Calculated properties

Calculations on substitutional F at the O site in a-InGaZnO with In:Ga:Zn = 1:1:2 with HSE06 (relaxed in HSE06) (remark: a learned potential made the glass; not checked against measurements; some of its traps are shallow in r2SCAN, and may ionise in a larger cell) yield a standard deviation of the (+1/-1) charge transition level over sites of 0.31 eV.
Calculations on an isolated system of one neutral silicon atom and one neutral bismuth atom (lowest electronic state found, head-on collision, vs. center-of-mass energy) with scalar-relativistic PBE0 (remark: not checked against measurements; lacks spin-orbit coupling, which matters here) yield a distance of closest approach at 1 eV of 1.870 angstrom, a distance of closest approach at 3 eV of 1.786 angstrom, a distance of closest approach at 10 eV of 1.612 angstrom, a distance of closest approach at 30 eV of 1.378 angstrom and a distance of closest approach at 100 eV of 1.086 angstrom.
With PBEsol, we obtain for Be-doped zinc-blende Zn0.67Mg0.33O (16.7% of cations replaced) (zero stress, one Zn24Mg16Be8O48 special quasirandom structure (SQS)) (remark: not checked against measurements) an energy relative to the wurtzite phase of 22.2 meV per formula unit.
Calculations on a Cl atom (bonded to 3 Mo of the surface) of the adsorbed product of the step HfCl4 → HfCl3* + Cl* on pristine Mo(110) (adsorbate coverage of 0.89 per nm²) with r²SCAN on r²SCAN+rVV10 geometries (remark: the product may have lower forms) yield a net Bader charge of the chlorine atom in the ground state of -0.65 e, a Bader charge on Cl in the core-hole state, including the charge of the hole of -0.12 e and a gain in QTAIM electron population of the adsorbate due to the core hole (exaggerates the charge transfer) of 0.54.
Calculations on AlCl3 adsorbed at the bare (100) facet of TiC (non-dissociative adsorption, θ = 0.82 nm⁻²) with vdW-DF2 (remark: the same calculation in r2SCAN+rVV10 missed its lab check; counts from the monomer, though the vapour can be largely dimers) yield a ΔE_ads (negative means binding) of -1.86 eV.
Calculations on wurtzite-structure ZnO ((0001) film, equibiaxial strain -2% (tensile positive)) with PBEsol (remark: not checked against measurements) yield an a-axis lattice parameter of 3.165 angstrom and a lattice constant c of 5.317 angstrom.
With transition-state theory on r²SCAN+rVV10, we obtain for the reaction Hf-O + H2 → Hf-H + H-O of one molecule with one Hf-O bond in HfO2 (amorphous) (a single 1.91 Å bond, picked for its low product energy, between the attacked Hf (bound to 6 O) and the leaving O (bound to 2 Hf, bond angle 140°)) (remark: not checked against measurements; a learned potential made the glass; other bonds change too; includes the molecule's move from another atom, where it may react more easily; the attacked bond doesn't fully break; no tunnelling or back reaction) a log10(A/s⁻¹) at 25 °C (ZPE term included in A) of 14.0, a log10(A/s⁻¹) at 400 °C (ZPE term included in A) of 13.3 and a log10(A/s⁻¹) at 900 °C (ZPE term included in A) of 13.1.
With LDA, we obtain for a perovskite cell of 8 SrHfO3 units with co-substitution of 1 Hf by Nb and 1 O by N (lowest-energy config. found, stress = 0, SG P1, pseudocubic a ≤ b ≤ c) (remark: the same calculation in PBEsol on the r2SCAN+rVV10 structure missed its lab check) an ε∞ along a of 4.63, an optical dielectric constant along the b axis of 4.66 and a high-frequency dielectric constant along c of 4.82.
Calculations on the O atom (of those within 4 Å) whose 1s level changes most at an O vacancy (charge 0) in amorphous InGaZnO4 quenched at 270 K/ps with LAK with a full core hole on r²SCAN geometries (remark: such values missed their lab check; a learned potential made the glass; some sites aren't minima in HSE06; some sites include a lasting rearrangement of the glass) yield a 16-site average of the O K-edge NEXAFS centroid shift with respect to the same atom in the defect-free cell of -0.05 eV, a first-moment (centroid) shift ΔE of the O K-edge absorption versus the same atom in the defect-free host, lowest of 16 sites of -0.42 eV, a highest value over 16 sites of the oxygen K-edge X-ray absorption centroid shift, referenced to the same atom without the defect of 0.27 eV and a 1σ dispersion of the change in X-ray absorption centroid position at the oxygen K edge over 16 sites of 0.18 eV.
With RPBE//rev-vdW-DF2, we obtain for NbCl adsorbed on the Si-terminated NbSi2(10-12) surface (remark: the same calculation in rev-vdW-DF2 missed its lab check) a formation energy with Nb(s), HCl(g) and H2(g) as reference states of -1.89 eV.
With HSE06, we obtain for the (P_Ge–Sb_Si) defect complex in zinc-blende SiGe (ordered phase of the alloy, minimum-energy defect configuration at each q) (remark: not checked against measurements) a min eig(Pij), elastic dipole tensor, q = +1, EF − E_VBM = 0 (positive for expansion) of 2.4 eV, an intermediate principal value of the elastic dipole tensor (positive = expansive) for charge state +1, Fermi level at the VBM of 2.4 eV and a P1 in the +1 charge state for EF = Ev (elastic dipole principal values ordered P1 ≥ P2 ≥ P3, positive for dilatation of the crystal) of 10.8 eV.
With PBEsol on HSE06 geometries, we obtain for the (As_Si–V_Si) defect complex in α-quartz SiO2 (No. 154) (charge 0, spin 1/2, about C1 symmetry, nucleus: O with 1 O at 1.33 Å, part of the defect and with the most spin) a ¹⁷O A_iso of -17.7 MHz, a ¹⁷O dipolar hyperfine coupling T (A∥ = a_iso + 2T) of -110 MHz, a ¹⁷O quadrupole coupling constant of 19.0 MHz and an integrated spin magnetization in the atom's Voronoi volume of 0.670 electrons.
Calculations on the reaction PH3(g) → PH2* + H* (dissociative adsorption) at the two atoms of one dimer (bare Si and bare Si) on clean Si(001)-2×1, with one As atom in the nearest like top site that isn't bonded to the site (2.36 nm² cell) with r²SCAN+rVV10 yield a difference in zero-point energy between the transition state and the separated reactants of 0.00 eV and a ΔZPE of reaction (separated reactants → product) of 0.06 eV.
Calculations on an ordered monolayer of the carboxylic acid C19H38O2 (R-COOH → RCOO* + ½ H2, R = octadecyl) on pristine Ag(111) (Γ = 4.63 molecules nm⁻², 1/cell) with rev-vdW-DF2 yield a number of gauche defects in the chains of 0 per cell, a mean molecule–substrate bond count of 3 per molecule and a bond length ⟨r(O_mol–Ag_surf)⟩ of 2.35 angstrom.
With PBE0-D3(BJ)//ωB97X-D3(BJ), we obtain for the gas-phase dissociative electron attachment e⁻ + PtCl → Pt + Cl⁻ (remark: not checked against measurements; a ground state's spin is unsure) a thermodynamic threshold energy at 0 K of -0.18 eV.
Calculations on W5Si3 (No. 140) (0.2 at% W above stoichiometry) with PBEsol + transition-state theory with r²SCAN vibrations (remark: the same calculation in r2SCAN missed its lab check on diffusion in compounds; leaves out a mechanism that could be faster; a lower path may exist) yield an activation energy for net-transport (non-tracer) diffusion of whole formula units in the basal plane at 300 °C of 5.81 eV, a log10 D of whole formula units (D in cm²/s, net transport, not tracer) at 100 °C, perpendicular to the c axis of -80.7, a log10 D of whole formula units (D in cm²/s, net transport, not tracer) at 300 °C, perpendicular to the c axis of -53.3 and a log10 D of whole formula units (D in cm²/s, net transport, not tracer) at 400 °C, perpendicular to the c axis of -45.7.
With optB88-vdW//rev-vdW-DF2, we obtain for adsorbed CCHCHCHC(C)CHC on Ru(0001) with preadsorbed O at 3.9 atoms/nm² (slab area 1.02 × 10⁻¹⁴ cm² per cell) (remark: the same calculation in rev-vdW-DF2 missed its lab check on clean surfaces) a ΔE_form (ref. CH4(g) and H2(g)) of 8.45 eV and a change in adsorbate binding energy from the clean surface (positive = weakened, negative = strengthened) of 0.91 eV.
With transition-state theory on rev-vdW-DF2//r²SCAN+rVV10, we obtain for HfCl4 adsorbed on bare Ta(110) surface (supercell area 1.23 nm², p_gas = 10 Pa) (remark: this method missed its lab check on desorption) a base-10 logarithm of the equilibrium fractional coverage of the intact adsorbate at 250 °C, without reactions of 0.0.
Calculations on the gas-phase reaction Hf(CH3)2Cp2 + cyclo[NHSiH2NHSiH2] → Hf(cyclo[NSiH2NHSiH2])(CH3)Cp2 + CH4 (second reactant: a molecular model of a silazane ring of two Si; surface modeled: silicon nitride) with ωB97M-V//ωB97X-D3(BJ) (remark: not checked against measurements; a structure keeps a stray imaginary mode) yield an activation enthalpy at 298 K relative to the separated reactants on the singlet surface of 46.8 kJ mol⁻¹.
Calculations on β-Ga2O3 (C2/m) with Al on 2.5% of the Ga sites (9.5×10²⁰ cm⁻³) (periodic array of neutral dopants, site beside 6 O, at the undoped r2SCAN lattice, site symmetry m, no spin-orbit coupling) with LAK on r²SCAN geometries (remark: not checked against measurements; another form is close in energy, and other methods may prefer it) yield a ΔE_VBM (doped minus undoped, host cores aligned) of 0.012 eV, a spectral weight retained by the valence band edge of 99 %, an Al contribution to the valence band maximum of 0.0 %, a change in CBM energy due to doping, with the host atom cores as reference of 0.024 eV, an unfolded spectral weight of the conduction band minimum of 100 % and a percentage contribution of aluminum to the conduction band minimum (CBM) of 0.6 %.
With r²SCAN-D4//PBE0-D3(BJ), we obtain for the gas-phase reaction CH3N(CH3)CH2CHCH2 → CH3N(CH3)CHCHCH2 + H (remark: not checked against measurements) a ΔrH(298 K) of 294.1 kJ mol⁻¹.
Calculations on MgHg2 (I4/mmm) (r2SCAN structure) with r²SCAN+SOC yield an average carrier speed at the Fermi level of 12.0 ×10⁵ m/s.
With ωB97M-V/SMD//B3LYP-D4, we obtain for the aqueous cleavage of the Si-O bond of Si(OH)F2-OSiH3 (a cluster model of SiO2) by HF with H3O⁺ (3 further explicit waters, etchant at 1 mol/L, its parts already together, associative path) (remark: this method missed its lab check; the change with temperature is unreliable) an activation free energy at 80 °C (largest rise from the reactants or any earlier minimum) of 56.6 kJ mol⁻¹ and a log10 of the Eyring rate constant per bond (s⁻¹) at 80 °C and 1 M preassociated etchant of 4.5.
With PBEsol, we obtain for C14 Laves phase LuRe2 (r2SCAN-optimized geometry) an areal ballistic conductance for transport normal to the (0001) plane of 0.645 ×10¹⁵ S/m², an areal ballistic conductance for transport normal to the (10-10) plane of 0.531 ×10¹⁵ S/m², an areal ballistic conductance for transport normal to the (11-20) plane of 0.548 ×10¹⁵ S/m² and an areal ballistic conductance for transport normal to the (10-11) plane of 0.600 ×10¹⁵ S/m².
With PBEsol ΔSCF on r²SCAN geometries, we obtain for H_i in rhombohedral LaAlO3 (charge -1, atom: Al with 6 O at 1.90 to 1.91 Å, 4.7 Å from the defect) (remark: such values missed their lab check, which had only other elements) a change in aluminum 2p binding energy from its perfect-crystal value of -0.07 eV.
Calculations on C_Al in AlSb (No. 216) (using elemental reference phases for the atomic chemical potentials) with rev-vdW-DF2 with HSE06 band edges (remark: not checked against measurements) yield a formation energy with the Fermi level at midgap of 4.35 eV and a ground-state defect charge for EF − EV = Eg/2 of 0.00 e.
With optB88-vdW//rev-vdW-DF2, we obtain for the reaction AlH2(dmap)* → AlH(dmap)* + H* on Cu(111) (dmap: 1-dimethylamino-2-propoxide) (remark: this method puts whole depositions too far uphill) a surface reaction energy ΔE, each adsorbate in its own cell of -0.21 eV.
With r2SCAN, we obtain for an unsupported 3.07-nm-thick nanosheet with (111) faces, made of CoSi2 (No. 225) (30 atomic layers thick, terminated on each side by Si 0.77 Å above the next Co plane before relaxation, current in the [1-21] direction at 300 K) (remark: not checked against measurements) a conductance per unit width in the ballistic limit (Fermi energy shifted by -0.2 eV) of 31.2 G₀/nm, a conductance per unit width in the ballistic limit (Fermi energy shifted by -0.1 eV) of 30.4 G₀/nm, a conductance per unit width in the ballistic limit (Fermi energy shifted by +0.1 eV) of 28.9 G₀/nm and a conductance per unit width in the ballistic limit (Fermi energy shifted by +0.2 eV) of 26.9 G₀/nm.
With transition-state theory on CCSD(T)//PBE0-D3(BJ), we obtain for the gas-phase reaction Si(OMe)3(OtBu) → Si(OH)(OMe)3 + Me2C=CH2 (remark: not checked against measurements) a log10 of the high-pressure-limit rate constant in s⁻¹ at 200 °C of -12.5, a log10 of the high-pressure-limit rate constant in s⁻¹ at 300 °C of -7.9 and a log10 of the high-pressure-limit rate constant in s⁻¹ at 400 °C of -4.6.
Calculations on the gas-phase reaction cyclo[C(C(CH3)2)CHCHC(CH2)CHCH] → cyclo[C(C(CH2)(CH3))CHCHC(CH2)CHCH] + H with ωB97M(2)//PBE0-D3(BJ) yield a ΔrH(298 K) of 283.7 kJ mol⁻¹.
With LC-ωPBE-D3(BJ)/SMD//B3LYP-D4, we obtain for the aqueous cleavage of the Ge-O bond of Ge(OH)2F-OGe(OH)3 (a cluster model of GeO2) by HF2⁻ (3 further explicit waters, etchant at 1 mol/L, an alternative to the lowest path found, associative path) (remark: this method missed its lab check) an activation free energy at 25 °C (largest rise from the reactants or any earlier minimum) of 45.4 kJ mol⁻¹.
Calculations on O at the Cu(111)/3C-SiC(111) coincidence interface with Si-terminated SiC (solute coverage 1 atom per 0.72 nm², 13:9 coincidence cell, 13.9° rotation, SiC strained -1.4% and -1.4%) with r2SCAN (remark: this method missed its lab check; an idealized interface, with no sites tried inside the SiC; the conductor would break within itself first) yield a change in Griffith work of interfacial separation per solute atom (Rice-Wang, negative if embrittling), solute on the copper fracture surface of 0.81 eV and a change in work of separation per unit area (solute on the Cu fracture surface) of 0.18 J/m².